Computed values

Compound, Space group, Theory, Remark, Energy relative to the composition-weighted average of Ta₈CuAuGa₂ and Ta₈CuAuAl₂ in their P422 forms [meV atom⁻¹]
Ta8CuAuAlGa, P422, vdW-DF2, doubtful: it includes the strain energy of another functional's geometry, 8.487